When ZrSi4GeN8 (I-4, tetragonal) (-0.8% biaxial strain in the (001) plane) is calculated with MACE-MPA-0 (machine-learned potential), the volume is 11.0 Å³/atom.
When W3ReS4Se4 (P3m1, trigonal) (+2% biaxial strain in the (0001) plane) is calculated with PBE+D3(BJ), the mean density of states in a window of roughly ±0.4 eV centred on E_F is 0.256 states/eV per atom, the strain energy per atom is 8.675 meV atom⁻¹ and the mean biaxial stress (tension positive) is 3.692 GPa.